Calculated properties

| Formula | Symmetry | Theory | Result |
|---|---|---|---|
| Mg₂Ag₃Ga₂ | C2/m | r2SCAN | Drude plasma frequency 5.49 eV; root-mean-square Fermi velocity 9.47 ×10⁵ m/s; ρ_0λ product 16.7 ×10⁻¹⁶ Ω m²; smallest intraband plasma frequency 3.94 eV; plasma frequency along the direction where it is highest 6.65 eV; figure of merit ρλ along the optimal transport axis 11.7 ×10⁻¹⁶ Ω m² |
| RbLiHgF₆ | P312 | r2SCAN | in-plane (ab) electron effective mass 6.8 m0; electron effective mass along c 42 m0 |
| Ti4Cr2C3P3 | C2/c | r2SCAN | titanium 3d density of states at the Fermi energy per eV per titanium atom 0.70; chromium 3d density of states at the Fermi energy per eV per chromium atom 0.81; carbon 2p density of states at the Fermi energy per eV per carbon atom 0.052; phosphorus 3p density of states at the Fermi energy per eV per phosphorus atom 0.064 |
| Mg₂Zr₂Ag | I4/mmm | r2SCAN | average Bader charge of Mg 1.18 e; average Bader charge of Zr -0.24 e; average Bader charge of Ag -1.75 e |